Computed values

With r2SCAN+rVV10, we obtain for monoclinic GeSb₄S₇ (space group #11) (T/K = 300) a cubic anharmonic force as a percentage of the harmonic force at classical thermal displacements of 17, a percentage of the inverse lifetime of heat-carrying phonons due to four-phonon collisions of 13 and a coherence contribution to lattice thermal conductivity in percent of 20.

Calculations on the molybdenum 3d core state in hexagonal Sn₂Mo (space group #180) (reference: molybdenum, in space group 229) with r2SCAN yield a Fermi-level-referenced binding energy (BE) of 227.35 eV, a XPS chemical shift of -0.55 eV, an initial-state contribution to the core-level shift of -0.36 eV and a core-hole screening contribution to the binding energy shift of -0.19 eV.

Calculations on TlSrPS4 (space group Pnma) with r2SCAN+rVV10 yield a Tl a-axis RMS displacement at 298 K of 0.182 Å, a u_rms(Tl) along b at 298 K of 0.191 Å, a root-mean-square displacement of thallium along the c axis at 298 K of 0.151 Å, a Sr a-axis RMS displacement at 298 K of 0.132 Å, a u_rms(Sr) along b at 298 K of 0.158 Å and a root-mean-square displacement of strontium along the c axis at 298 K of 0.122 Å.

Calculations on Sb16Se21S3 (space group P-1) with r2SCAN + SOC (remark: The undoped crystal's own electrons and holes change the coefficient by 10 μV/K or more up to 10¹⁸ per cm³ at 900 K, and the second set's often at heavier doping and lower temperature too. Those values hang on the gap, and on giving electrons and holes the same relaxation time. r2SCAN usually makes a gap too narrow) yield an intrinsic electron or hole concentration at 600 K of 3.7e+15 cm⁻³ and an intrinsic electron or hole concentration at 900 K of 2.6e+17 cm⁻³.

Calculations on orthorhombic CoBi₃O₇ (space group #40) with r2SCAN+U yield a vib. free energy (50 K) of 56 meV per atom, a vib. free energy (100 K) of 54 meV per atom, a vib. free energy (200 K) of 42 meV per atom, a vib. free energy (298 K) of 22 meV per atom, a vib. free energy (600 K) of -77 meV per atom and a vib. free energy (1000 K) of -266 meV per atom.

With r2SCAN, we obtain for tetragonal GaCuCl₄ (space group #112) (remark: signs depend on the cell's orientation) a purely electronic Pockels coefficient r41 of 0.11 pm/V and a purely electronic Pockels coefficient r63 of 0.12 pm/V.

Calculations on tetragonal Al₂Pt₅Y (space group #139) with r2SCAN yield a superconducting critical temperature Tc at μ* = 0.10 of 0.00 K and a superconducting critical temperature Tc at μ* = 0.16 of 0.00 K.

With r2SCAN+U, we obtain for alpha-NiMoO4 (space group C2/m) (at 300 K) a median mean free path Λ of thermal energy carriers of 45 nm, a median velocity of the phonons responsible for heat conduction of 3.1 km s⁻¹ and a τ_median of heat-conducting phonons of 11 ps.

Calculations on hexagonal Li₃As (space group #194) with r2SCAN yield a pressure coefficient dω/dp of the highest optical phonon of 13.8 cm-1/GPa, a mode gamma of the highest-energy phonon of 1.07, a lowest Grüneisen parameter among modes from 50 cm-1 upward of -0.49 and a bulk modulus (K) of 37 GPa.

With r2SCAN+rVV10, we obtain for trigonal CdMgSeS (space group #156) a calculated Eg of the non-polar reference phase of 1.17 eV.

With r2SCAN and HSE06, we obtain for triclinic V₂CuAg₂BaO₈ (space group #2) a frequency ω of the strongest infrared-active mode of 734 cm-1, a maximum IR mode intensity of 1773 km/mol, a combined IR intensity of all vibrational modes of 10071 km/mol and a highest polar longitudinal optical phonon frequency of 926 cm-1.

Calculations on tetragonal Al₂BiTe₄ (space group #126) with r2SCAN+rVV10 yield a vib. free energy (50 K) of 25 meV per atom, a vib. free energy (100 K) of 19 meV per atom, a vib. free energy (200 K) of -8 meV per atom, a vib. free energy (298 K) of -46 meV per atom, a vib. free energy (600 K) of -204 meV per atom and a vib. free energy (1000 K) of -473 meV per atom.

Calculations on triclinic MnMg₂SbO₆ (space group #1) with r2SCAN+U (remark: without LO-TO splitting) yield a top zone-centre optical mode of 710 cm-1.

Calculations on orthorhombic Cu₂CaO₄ (space group #53) with r2SCAN yield a per-axis rms displacement of Ca atoms from equilibrium at 298 K of 0.085 Å, a per-axis rms displacement of Cu atoms from equilibrium at 298 K of 0.077 Å and a per-axis rms displacement of O atoms from equilibrium at 298 K of 0.090 Å.

With r2SCAN, we obtain for rhombohedral RhBO₃ (space group #167) a static dielectric constant κ of 8.

With r2SCAN, we obtain for Na3WO4F (space group Pnma) a peak center of the strongest Raman line of 956 cm-1, a percentage share of the strongest Raman line in the spectrum's area of 42, a Raman efficiency of the strongest peak of 64 ×10⁻⁹ per cm per sr, a sum of the scattering efficiencies of all Raman lines of 150 ×10⁻⁹ per cm per sr and an average high-frequency dielectric constant ε∞ of 2.36.

Calculations on tetragonal Al₂BaSi₂ (space group #139) with r2SCAN yield a ħω_max of 49 meV.

Calculations on Ba2SiO2S2 (space group P21/m) (at 300 K) with r2SCAN yield a median mean free path Λ of thermal energy carriers of 27 nm, a median velocity of the phonons responsible for heat conduction of 2.2 km s⁻¹ and a τ_median of heat-conducting phonons of 12 ps.

Calculations on CsW3Cl9 (space group P-3) (at 600 K) with r2SCAN+U+rVV10 yield a cubic anharmonic force as a percentage of the harmonic force at classical thermal displacements of 25, a percentage of the inverse lifetime of heat-carrying phonons due to four-phonon collisions of 29 and a coherence contribution to lattice thermal conductivity in percent of 36.

With r2SCAN+U, we obtain for LaNiO2 (space group P4/mmm) a lanthanum phonon band centre of 116 cm-1, a nickel phonon band centre of 203 cm-1 and an oxygen phonon band centre of 343 cm-1.

With r2SCAN, we obtain for monoclinic YS₂ (space group #12) an Y a-axis RMS displacement at 298 K of 0.082 Å, a u_rms(Y) along b at 298 K of 0.088 Å, a root-mean-square displacement of yttrium along the c axis at 298 K of 0.085 Å, a S a-axis RMS displacement at 298 K of 0.079 Å, a u_rms(S) along b at 298 K of 0.098 Å and a root-mean-square displacement of sulfur along the c axis at 298 K of 0.090 Å.

Calculations on TlNbB2O6 (space group Pna21) with r2SCAN yield an average on-site IFC (Tl) of 24 N/m, an average on-site IFC (Nb) of 574 N/m, an average on-site IFC (B) of 628 N/m and an average on-site IFC (O) of 347 N/m.

Calculations on n-type carriers in trigonal Ga₃Sr₃SbSi₂O₁₄ (space group #150) with r2SCAN + SOC yield a Seebeck coefficient at 300 K and a carrier concentration of 1e+18 cm⁻³ of -388 uV/K, a Seebeck coefficient at 300 K and a carrier concentration of 1e+19 cm⁻³ of -199 uV/K and a Seebeck coefficient at 300 K and a carrier concentration of 1e+20 cm⁻³ of -62 uV/K.

With r2SCAN, we obtain for orthorhombic LiGe₂N₃ (space group #36) (remark: signs depend on the cell's orientation) a piezo coefficient d15 of 3.8 pC/N, a piezo coefficient d24 of 1.1 pC/N, a piezo coefficient d31 of 1.4 pC/N, a piezo coefficient d32 of 1.0 pC/N and a piezo coefficient d33 of -2.6 pC/N.

With r2SCAN + SOC, we obtain for electrons in SrVAsO6 (space group P-31c) a Seebeck coefficient at 300 K and a carrier concentration of 1e+18 cm⁻³ of -607 uV/K, a Seebeck coefficient at 300 K and a carrier concentration of 1e+19 cm⁻³ of -409 uV/K, a Seebeck coefficient at 300 K and a carrier concentration of 1e+20 cm⁻³ of -215 uV/K and a Seebeck coefficient at 300 K and a carrier concentration of 1e+21 cm⁻³ of -48 uV/K.

Calculations on cubic TaGaF₆ (space group #225) with r2SCAN (remark: has imaginary modes) yield a largest imaginary phonon frequency of -34 cm-1 and a phonon cutoff frequency of 687 cm-1.

Calculations on electrons in Mg5Pd10Si16 (space group F-43m) with r2SCAN + SOC (remark: The undoped crystal's own electrons and holes change the coefficient by 10 μV/K or more up to 10²¹ per cm³ at 300 K, up to 10²¹ at 600 K and up to 10²¹ at 900 K, and the second set's often at heavier doping and lower temperature too. Those values hang on the overlap, and on giving electrons and holes the same relaxation time. HSE06 gives these bands no gap) yield a maximum S²σ/τ at 300 K of 19 ×10¹⁰ W/(m K² s), a maximum S²σ/τ at 600 K of 14 ×10¹⁰ W/(m K² s) and a maximum S²σ/τ at 900 K of 10 ×10¹⁰ W/(m K² s).

With r2SCAN, we obtain for Ba2CaTeO6 (space group Fm-3m) a per-axis rms displacement of Ba atoms from equilibrium at 298 K of 0.084 Å, a per-axis rms displacement of Ca atoms from equilibrium at 298 K of 0.066 Å, a per-axis rms displacement of Te atoms from equilibrium at 298 K of 0.053 Å and a per-axis rms displacement of O atoms from equilibrium at 298 K of 0.106 Å.

Calculations on ZnAlF5 (space group C2/c) with r2SCAN (remark: has imaginary modes; without LO-TO splitting) yield a top zone-centre optical mode of 697 cm-1.

With r2SCAN, we obtain for hexagonal AlZr₆Te₂ (space group #189) a root-mean-square displacement of zirconium along the c axis at 298 K of 0.081 Å, an rms displacement of Zr perpendicular to c at 298 K of 0.081 Å, a root-mean-square displacement of aluminum along the c axis at 298 K of 0.072 Å, an rms displacement of Al perpendicular to c at 298 K of 0.101 Å, a root-mean-square displacement of tellurium along the c axis at 298 K of 0.074 Å and an rms displacement of Te perpendicular to c at 298 K of 0.078 Å.

With r2SCAN, we obtain for Li2BeSiS4 (space group I-4) (at 600 K) a cubic anharmonic force as a percentage of the harmonic force at classical thermal displacements of 25, a percentage of the inverse lifetime of heat-carrying phonons due to four-phonon collisions of 15 and a coherence contribution to lattice thermal conductivity in percent of 4.

With HSE06, we obtain for orthorhombic Ba₃Pb₂B₃O₉Br (space group #20) an electronic contribution to the dielectric constant of 3.55, an optical refractive index of 1.88, a double refraction of 0.012, a reflectivity below the band gap of 0.094 and an optical polarizability of 33.4 Å³ per formula unit.